Computed values

* the gas-phase dissociative ionization e⁻ + RhClBr2 → RhBr2⁺ + Cl + 2 e⁻: PBE0-D3(BJ)//ωB97X-D3(BJ) (remark: not checked against measurements; a ground state's spin is unsure) reaction threshold energy from thermochemistry at 0 K 11.68 eV
* the gas-phase dissociative ionization e⁻ + SnMeI2 → SnI2⁺ (rearranged) + CH3 + 2 e⁻: PBE0-D3(BJ)//ωB97X-D3(BJ) (remark: not checked against measurements) reaction threshold energy from thermochemistry at 0 K 9.75 eV
* gas-phase dissociative ionization e⁻ + AuMe(PF3) → Au(PF3)⁺ + CH3 + 2 e⁻: r²SCAN-D4//ωB97X-D3(BJ) (remark: not checked against measurements) reaction threshold energy from thermochemistry at 0 K 10.55 eV
* gas-phase EI fragmentation pathway GeF2Br + e⁻ → GeF2 + Br⁺ + 2e⁻: CCSD(T)//ωB97X-D3(BJ) (remark: not checked against measurements) reaction threshold energy from thermochemistry at 0 K 12.69 eV
* the gas-phase dissociative ionization e⁻ + Sb(iPr)Cl2 → SbCl2⁺ + iPr + 2 e⁻: CCSD(T)//ωB97X-D3(BJ) (remark: not checked against measurements) reaction threshold energy from thermochemistry at 0 K 10.61 eV
* gas-phase dissociative ionization e⁻ + MoCl4(OMe) → MoCl4⁺ + OCH3 + 2 e⁻: B2GP-PLYP-D3(BJ)//ωB97X-D3(BJ) (remark: not checked against measurements) reaction threshold energy from thermochemistry at 0 K 11.09 eV
* the gas-phase dissociative electron attachment e⁻ + Hf(NH2)2(NMe2)2 → Hf(NH2)(NMe2)2 + NH2⁻: B2GP-PLYP-D3(BJ)//ωB97X-D3(BJ) (remark: not checked against measurements) reaction threshold energy from thermochemistry at 0 K 3.95 eV
* gas-phase dissociative ionization e⁻ + TaEtCl2 → TaEtCl + Cl⁺ + 2 e⁻: r²SCAN-D4//ωB97X-D3(BJ) (remark: not checked against measurements; a ground state's spin is unsure) reaction threshold energy from thermochemistry at 0 K 17.88 eV